DFT results

## Si vacancy defect near the (001) Si/Si₂N₂O interface, 5.0 Å deep on the Si side of interface 2, 4 Si bonds at the site
HISS results
remark: one site in one model; a nearby site is lower; a lower state of another sort isn't counted; the carrier is trapped on other atoms nearby; the same calculation in HSE06 missed its lab check
effective correlation energy U for defect charge q = -1: 0.60 eV

## O-vacancy defect near the interface between SiO₂ and Si(001), interface 2, depth 3.1 Å into a-SiO₂, 2 silicon neighbors
HISS results
remark: one site in one model; its rebonding leaves an atom further out short of a bond; the defect moves or rebonds away from this site; the same calculation in HSE06 missed its lab check
effective correlation energy U for defect charge q = -1: -0.41 eV

## V_Ga close to the coherent Al₀.₅Ga₀.₅N/GaN(0001) heterointerface, Al₀.₅Ga₀.₅N strained to GaN, Al₀.₅Ga₀.₅N side of interface 2, which is the N-polar (0001̄) face of GaN, 3.5 Å in, 4 N nearest neighbours
HISS results
remark: one site in one model; a broken-symmetry spin state; the same calculation in HSE06 missed its lab check
effective correlation energy U for defect charge q = 0: 0.28 eV

## near-interface H interstitial at coherently strained In₀.₅Ga₀.₅As on InP(001), in In₀.₅Ga₀.₅As, 8.9 Å from interface 1, +1 charge state attached to 1 As, -1 charge state attached to 1 Ga
HISS results
remark: one site in one model; the same calculation in HSE06 missed its lab check
effective correlation energy U for defect charge q = 0: -0.63 eV